ωB97M-V//ωB97X-D3(BJ) gives the gas-phase dissociation TeMeCl⁻ → TeCl + CH3⁻ (remark: not checked against measurements) a dissociation energy D_0 of 3.64 eV.

ωB97M-V//ωB97X-D3(BJ) gives the gas-phase dissociative electron attachment e⁻ + SiCl2(NMe2) → SiCl(NMe2)⁻ + Cl (remark: not checked against measurements) a thermochemical onset at 0 K of 2.44 eV.

HISS gives a tin-vacancy complex (Sn(Si)–V(Si)) in diamond cubic silicon (net spin moment: 2 μB for charge 0, 1 μB for charge -1) (remark: it has rearranged away from the named sites; the spin is unsure; other motions may carry the capture; such barriers missed their lab check, and real ones can be far lower) a Marcus barrier for valence-band hole capture by the -1 charge state of 1.22 eV.

ωB97X-D3(BJ) predicts that gaseous TiCl(OMe) (name: chloro(methoxo)titanium) has a zero-point energy correction of 1.159 eV and a maximum harmonic vibrational wavenumber of 3107 cm^-1.

ωB97M-V with measured sublimation enthalpies and rev-vdW-DF2's formation energy of the solid predicts that the reaction Ta(N(CH3)2)5(g) + 2 SiH4(g) → TaSi2(s) + 5 HCN(g) + 9 H2(g) + 5 CH3(g) (remark: this method missed its lab check) has a Δ_rH(298 K) of 15.20 eV.

ωB97M-V//ωB97X-D3(BJ) gives gaseous MoO2(Me-amd)2 (name: bis(N,N'-dimethylacetamidinato)dioxomolybdenum) a ΔE_relax (cation, neutral geometry → cation geometry) of -0.38 eV.

rev-vdW-DF2//r²SCAN+rVV10 predicts that the reaction MoO2Br2 → MoO2Br* + Br* on clean Co(0001) (surface cell area 0.84 nm²) (remark: r2SCAN+rVV10 missed its lab check on barriers) has an E_TS relative to the separated reactants of -2.69 eV.

transition-state theory on ωB97M-V//r²SCAN+rVV10 gives (cyclopentadienyl)tris(dimethylamido)hafnium adsorbed on a full inhibitor layer of methanesulfonic acid (bound by MeSO3H + OH* → CH3SO3* + H2O; 3.4 per nm²), less one molecule per cell, on amorphous SiO2 surface with an OH density of 4.1 nm⁻² (surface cell area 1.45 nm²) (remark: not checked against measurements; one patch of a glass that a learned potential made; the slab has a lower form; with estimated vibrations) an Arrhenius activation energy E_a,des for desorption of the intact molecule, T = 250 °C of 0.70 eV, a decadic logarithm of the molecular desorption rate constant in s⁻¹ at 150 °C of 10.8 and a decadic logarithm of the molecular desorption rate constant in s⁻¹ at 250 °C of 12.4.

r2SCAN meta-GGA predicts that off-center H on Si's site in TiSi2 (space group Cmcm) (the 4c Si site whose nearest neighbor is Si at 2.51 Å) has a defect relaxation volume (216-site supercell) of -4.1 Å³, a nearest defect atom–Si distance of 1.92 angstrom, a displacement of the H defect atom from its site center of 1.33 angstrom and a Q_Bader(H), defect atom of -0.46 e.

r²SCAN+rVV10 predicts that tBuOH adsorbed on hydroxylated anatase TiO2(001), with 4.7 terminal OH per nm² (adsorbed without dissociation, 0.78/nm²) (remark: the real surface's reconstruction is left out) has a smallest H-acceptor separation among surface-donated O-H···O hydrogen bonds of 1.48 angstrom, a largest O-H bond length change, adsorbed minus free molecule of 0.020 angstrom and a largest C-O bond length change, adsorbed minus free molecule of 0.019 angstrom.

r²SCAN-D4//PBE0-D3(BJ) gives the gas-phase reaction AlCl3(PMe3) → AlCl3 + PMe3 (remark: this method missed its lab check) a bond-breaking enthalpy at 298 K of 156.9 kJ/mol.

r²SCAN+rVV10//rev-vdW-DF2 gives the reaction SiHCl* → SiH* + Cl* on Si-terminated TiSi(210) (axes b < c < a) (remark: the same calculation in rev-vdW-DF2 missed its lab check) a reaction barrier measured from the adsorbed reactant of 0.15 eV.

DFT (PBEsol) gives cubic YSn3 (r2SCAN-relaxed structure) an average Fermi velocity of 10.2 ×10⁵ m/s.

DFT (PBEsol) gives Cr diffusion in fcc Au (bulk) (remark: the same calculation in r2SCAN missed its lab check) a relative stability of substitutional Cr (energy above the lowest-energy Cr state there) of 0.00 eV and a relative energy of the substitutional Cr–vacancy pair on Au sites, referenced to the most stable Cr state there of 0.59 eV.

transition-state theory on r²SCAN+rVV10 predicts that bis(cyclopentadienyl)ruthenium adsorbed on a full inhibitor layer of bis(dimethylamino)dimethylsilane (bound by SiMe2(NMe2)2 → SiC4H12N* + C2H6N*; 1.1 per nm²), less one molecule per cell, on bare TiN(100) (1.78 nm² cell, gas at 10 Pa) (remark: not checked against measurements; with estimated vibrations) has a log10 of the fractional coverage of physisorbed or chemisorbed intact molecules in equilibrium with the gas at 250 °C, not counting reactions of -5.1.

HISS predicts that a nickel-on-silicon substitution in 3C-silicon carbide (net spin moment: 1 μB for charge +1, 2 μB for charge 0) (remark: such values missed their lab check) has a vertical emission energy for radiative capture of an electron by the defect in charge state +1 of 1.86 eV, a vertical photoionization energy for electron emission from charge state 0 of 2.48 eV, an E_em^vert (h⁺ capture, initial q = 0) of 0.27 eV and a vertical hole photoionization energy of the defect in charge state +1 of 0.89 eV.

r²SCAN+rVV10 gives a surface Ir atom (bonded to 9 Ir, and to C of the adsorbate; 0.2 Å above the adsorbate-free surface's top heavy atom) beside intact adsorbed MgCp2 on clean Ir(111) (areal coverage of 0.98 per square nanometer) (remark: partly dissociated, with a bond stretched by over 18%) a lower end of the Ir–Ir bond-length range of 2.73 angstrom, a longest Ir–Ir bond length of 2.78 angstrom and an Ir–C(ads) bond length of 2.19 angstrom.

r²SCAN+rVV10 gives Pt(111) with adsorbed N2H4 and no other surface species or termination layer (adsorbed without dissociation, 0.94/nm²) a net atoms-in-molecules (Bader) charge on the adsorbate of 0.34 e and a Φ(with adsorbate) − Φ(without adsorbate) of -0.79 eV.

r²SCAN on r²SCAN+rVV10 geometries gives intact adsorbed BF3 on bare, unpassivated amorphous InGaZnO4 (areal coverage of 0.86 per square nanometer) (remark: one small patch, and a learned potential made the glass) an adsorbate-induced vacuum level shift relative to the adsorbate-free surface of 0.57 eV.

harmonic transition-state theory on r²SCAN+rVV10//rev-vdW-DF2 gives H2(ads) → 2 H(ads) on Rh(111) covered with 2.0 CH2CHCH2 nm⁻² (supercell area of 1.01 nm²) (remark: the same calculation in rev-vdW-DF2 missed its lab check on clean surfaces' barriers; the slab's lower magnetic state isn't used) a log10 of the reverse rate constant in s⁻¹ at 300 °C, per site at unit coverages of 7.7 and a decadic logarithm of the reactive sticking coefficient at 300 °C in the absence of blocking by the layer of 0.0.

r²SCAN ΔSCF predicts that N on O's site next to interstitial Zn in wurtzite ZnO (space group P63mc) (charge +1, atom: N with 5 Zn at 1.94 to 2.03 Å, part of the defect) (remark: such values missed their lab check) has a N 1s core-level binding energy shift relative to substitutional N on the O site in charge state -1 of 1.82 eV, an initial-state N 1s binding-energy shift with respect to the N_O defect with charge -1 of 1.83 eV and a N 1s XPS shift due to final-state effects (referenced to nitrogen substituting for oxygen in the -1 charge state) of -0.01 eV.

r²SCAN+rVV10 predicts that zinc blende Al0.67Sc0.33N co-doped with 4.17% Zn and 4.17% Ti on the cation sites (fully relaxed Al28Sc16Ti2Zn2N48 supercell, one special quasi-random structure) (remark: not checked against measurements) has a unit-cell dimension a of 4.548 angstrom.

DFT (PBEsol) gives strontium titanate (space group Pm-3m, #221) (cubic perovskite phase, pure shear stress on the (001) plane in the [100] direction) (remark: the same calculation in r2SCAN missed its lab check; in r2SCAN the structure is unstable, or nearly so, even before it's strained; earlier instabilities weren't tested) an ideal shear strength (ISS) taken as the first peak in true stress of 30.9 GPa.

r²SCAN ΔSCF on r²SCAN+rVV10 geometries gives a surface F atom (bonded to Hf; level with the surface's top heavy atom) of amorphous HfO2 with 6.7 F atoms/nm² (remark: its lab check passed, but had no case like this; one small patch, and a learned potential made the glass; the surface is metastable, as it has a lower form) an E_B(F 1s) (E_vac = 0, calibrated to one experimental line) of 690.53 eV.

transition-state theory on HSE06-D3(BJ)//r²SCAN+rVV10 predicts that MoO2Cl2 adsorbed on a full inhibitor layer of bis(dimethylamino)dimethylsilane (bound by SiMe2(NMe2)2 + H* → SiC4H12N* + C2H7N; 3.1 per nm²) on amorphous Ta2O5 with 4.7 OH per nm² (1.27 nm² cell, gas at 10 Pa) (remark: not checked against measurements; one patch of a glass that a learned potential made; the slab has a lower form; with estimated vibrations) has a log10 of the fractional coverage of physisorbed or chemisorbed intact molecules in equilibrium with the gas at 400 °C, not counting reactions of -7.2.

r²SCAN+rVV10 gives the reaction Si-O + HF → Si-F + H-O of one molecule with one Si-O bond in amorphous phase of Zn2SiO4 (at one 1.65 Å bond picked for a low product, with the attacked Si bonded to 4 O, and the leaving O to 1 Si and 2 Zn at angles of 119° and 123° to the bond, in the product) (remark: a learned potential made the glass; other bonds change too; the molecule splits at another bond first) a QTAIM charge of the attacked Si center of 3.23 e, an AIM charge on the departing oxygen atom of -1.23 e, a Bader effective charge of the F atom originating from the molecule of -0.88 e and a Bader charge on the transferred H atom of 0.60 e.

ωB97M-V/C-PCM//B3LYP-D4 predicts that the aqueous cleavage of the Ge-O bond of Ge(OH)F2-OGe(OH)3 (a cluster model of GeO2) by HF2⁻ (3 further explicit waters, etchant at 1 mol/L, associative path) (remark: this method missed its lab check) has a ΔG(separated reactants → reactant complex) at 25 °C of 9.4 kJ/mol, a first transition-state free energy with respect to infinitely separated reactants (germanium–fluorine bond formation and hydrogen transfer, 25 °C) of 19.2 kJ/mol, a ΔG(INT1, adduct) at 25 °C relative to separated reactants of -47.3 kJ/mol, a relative Gibbs energy of TS2 (Ge-F formation and H transfer, 25 °C, separated reactants = 0) of -19.5 kJ/mol, a Gibbs free energy change from the separated reactants to the second intermediate, an adduct, at 25 °C of -59.4 kJ/mol and a TS3 free energy referenced to the free reactants (H transfer, 25 °C) of -42.4 kJ/mol.

ωB97M-V//ωB97X-D3(BJ) predicts that the gas-phase oxidative addition Ir(C2H4)Cp + CH3OH → IrH(C2H4)(CH3O)Cp (remark: this method missed its lab check on transition metals' reaction enthalpies) has an enthalpy of reaction at 298 K of -93.1 kJ/mol, a reaction Gibbs free energy (T = 100 °C, p = 1 bar) of -27.1 kJ/mol, a reaction Gibbs free energy (T = 200 °C, p = 1 bar) of -9.2 kJ/mol, a reaction Gibbs free energy (T = 300 °C, p = 1 bar) of 8.5 kJ/mol and a reaction Gibbs free energy (T = 400 °C, p = 1 bar) of 26.2 kJ/mol.

DFT (PBEsol) gives Pca2₁ HfO2 with 3.12% Mn on cation sites, compensated by vacancies on 1.56% of O sites (fully relaxed Hf31MnO63 supercell, one special quasi-random structure) (remark: not checked against measurements) an average high-frequency dielectric constant ε_∞ of 5.15.

ωB97X-D3(BJ) gives the gas-phase reaction SiCl(CH3)3 + SiH(OSiH3)3 → Si(CH3)3(Si(OSiH3)3) + HCl (second reactant: a molecular model of a hydride; surface modeled: silica) a distance between the Si and Cl atoms of the reacting bond in the first reactant of 2.08 angstrom, a Si-Cl Mayer BO (reacting bond, reactant 1) of 1.09, a Hirshfeld atomic charge on silicon in reactant 1 of 0.39 e, a bond distance d(H–Si) (reactant 2, reacting bond) of 1.47 angstrom and a MBO of the reacting H–Si bond in reactant 2 of 0.97.

r²SCAN-D4//ωB97X-D3(BJ) predicts that the gas-phase dissociative ionization e⁻ + Ca(O2CH)2 → Ca(O2CH)⁺ + O2CH + 2 e⁻ (remark: not checked against measurements) has a thermochemical onset at 0 K of 10.90 eV.

DFT (PBEsol) predicts that Ir20Si80 in the amorphous state (liquid-quenched) (remark: not fully relaxed; a learned potential made the glass) has an Ir–Ir distance of closest approach of 2.77 angstrom, a smallest distance between iridium and silicon atoms of 2.29 angstrom and a Si–Si distance of closest approach of 2.28 angstrom.